First-principles data

| formula | symmetry | case | method | remark | result |
|---|---|---|---|---|---|
| In6TeSeF14 | Cm | - | rev-vdW-DF2 | - | crystal density 4.003 g/cm^3; mean nearest-neighbour distance 2.196 angstrom; a-axis length 16.62 angstrom; lattice parameter b 6.919 angstrom; c lattice constant 11.63 angstrom; angle β between the conventional lattice vectors a and c 133.9 degrees |
| Ti2Ag | I4/mmm | Cu dopant on an Ag site, 1 in 9 | SG4 | doubtful: it includes the strain energy of another functional's geometry | substitution energy E_sub 0.08 eV |
| V2CrMn (1 1 0) | Fm-3m | 4.0 Å film | vdW-DF2 | - | calculated band gap 0.00 eV |
| Ba2Pt6SnGe | C2/m | neutral Pt vacancy (site 1 of 2), 30-atom cell, from the pure elements | DFT-r2SCAN | - | defect formation enthalpy ΔH_f 0.73 eV |
| Hf2SnS3Se3 | P3m1 | Al substituting for Sn, 1 in 4 | MACE-MPA-0+D3(BJ) (machine-learned potential) | - | substitution energy E_sub -0.88 eV |
| La2S2Po | P-3m1 | - | DFT-PBEsol | - | bulk modulus K 57 GPa |
| Ag2PdSn | P-6m2 | In dopant on a Pd site, 1 in 9 | DFT-PBEsol | doubtful | N(E) within ~0.4 eV of E_F 0.456 states/eV per atom |
| Ru4RhAl5 (1 1 0) | P4/mmm | 8.4 Å film | HSE12s+SOC | - | N(E) within ~0.2 eV of E_F 0.505 states/eV per atom |
| Ca3Ni7Ge2 | R-3m | - | DFT-PBEsol | - | elastic constant C33 214.8 GPa; elastic constant C44 54.49 GPa; highest Gamma-point phonon wavenumber of the calculated cell 307.9 cm^-1; Poisson's ratio (Voigt–Reuss–Hill average) 0.284; polycrystalline longitudinal sound velocity 5.360 km s⁻¹; transverse elastic wave velocity in the polycrystal 2.945 km s⁻¹ |
| Nb2Te | C2/m | (001) surface, 9.5 Å film | SevenNet-l3i5 (machine-learned potential) | - | surface energy 0.36 J m-2 |
| UPd2S4 | C2/c | neutral Pd vacancy defect, 28-atom cell, from the pure elements | DFT-PBEsol | - | defect formation enthalpy ΔH_f 0.67 eV |
| MgRh2Pt | P4/mmm | neutral Rh vacancy, 32-atom cell | DFT-HSE06 | - | N(E) within ~0.4 eV of E_F 0.524 states/eV per atom |
| Hf5Al11 | P4mm | Ni dopant on an Al site (site 2 of 7), 1 in 22 | DFT-PBEsol | - | N(E) within ~0.4 eV of E_F 0.394 states/eV per atom |
| Zr6CoSn2 | P-62m | Hf dopant on a Zr site (13-fold site), 1 in 18 | DFT-HSE06 | doubtful: it includes the strain energy of another functional's geometry | substitution energy E_sub 0.20 eV |
| Sr3Mg2Au3Sn (0 1 0) | Amm2 | 6.7 Å film | r2SCAN+SOC | - | N(E) within ~0.2 eV of E_F 0.557 states/eV per atom |
| SrCaZnP2 | Cmc21 | - | DFT-HSE06 | - | heat of formation -1.08 eV atom⁻¹ |
| ordered InP0.5As0.5 | R3m | Si dopant on a P site (site 1 of 4), 1 in 12 | DFT-HSE06 | doubtful: it includes the strain energy of another functional's geometry | substitution energy E_sub 2.02 eV |
| Ca2Rh (1 0 1) | I4/mcm | 9.2 Å film | DFT-HSE06 | - | vacuum work function 2.82 eV |
| Na10SrSn12 | I-43m | K substituting for Na (4-fold site), 1 in 20 | DFT-r2SCAN | - | a-axis length 11.31 angstrom; average of the 4 shortest interatomic distances from the doping site 3.415 angstrom; volume change per atom 1.300 % |
| SnGe4Se4Te | R3m | (11-20) surface, 8.0 Å film | LAK | - | E_vac − E_CBM 3.94 eV |
| Zr4Ru5Ga | P4/mmm | neutral antisite Zr on the Ru sublattice (site 1 of 3), 40-atom cell | SG4 | - | N(E) within ~0.4 eV of E_F 0.486 states/eV per atom |
| RuNi (11-20) | P3m1 | 5.3 Å film | DFT-PBEsol | - | surface energy 3.13 J m-2 |
| tantalum arsenide (TaAs) | I41md | Pb dopant on an As site, 1 in 18 | optB88-vdW | doubtful: it includes the strain energy of another functional's geometry | substitution energy E_sub 3.23 eV |
| MgY2Ag | Fm-3m | neutral Mg-on-Ag antisite, 32-atom cell, from the pure elements | DFT-HSE06 | doubtful: it includes the strain energy of another functional's geometry | defect formation enthalpy ΔH_f 0.19 eV |
| Nb2NiAl3 | P63/mmc | - | DFT-PBEsol | doubtful: the average over energy may be far from the value at the Fermi level itself, and can even change the other way | N(E) within ~0.4 eV of E_F 0.486 states/eV per atom |
| WMoRhAl5 | P4/mmm | Cd dopant on an Al site (next to 6 Al, 2 Mo, 2 Rh and 2 W), 1 in 20 | DFT-r2SCAN | - | N(E) within ~0.4 eV of E_F 0.616 states/eV per atom |
| MnIrCoAl | F-43m | (110) surface, 4.1 Å film | DFT-PBEsol | doubtful | magnetic moment per atom 0.94 μB/atom |
| full-Heusler Co2FeAl | - | Sn dopant on a Fe site, 1 in 8 | DFT-HSE06 | doubtful: it includes the strain energy of another functional's geometry | substitution energy E_sub 1.60 eV |
| SnSi2N4 | Pm | Sb substituting for Si (site 3 of 4), 1 in 8 | DFT-r2SCAN | - | a-axis length 7.849 angstrom; lattice parameter b 3.081 angstrom; c lattice constant 7.949 angstrom; average of the 4 shortest interatomic distances from the doping site 2.029 angstrom; volume change per atom 1.689 % |
| Sc10Ge4N3 | I4/mmm | neutral N vacancy defect (site 1 of 2), 34-atom cell | HSEsol | - | N(E) within ~0.4 eV of E_F 0.576 states/eV per atom |
| RbPt2S3 | R-3m | - | DD-RSH-CAM | - | calculated largest energy gap near the Fermi level 2.434 eV; calculated energy gap between occupied and unoccupied states 2.434 eV |
| Sb2SeTe2 | P21/m | sheet, 1 layer | r2SCAN+D3(BJ)+SOC | doubtful: it includes the strain energy of another functional's geometry | heat of formation -0.09 eV atom⁻¹ |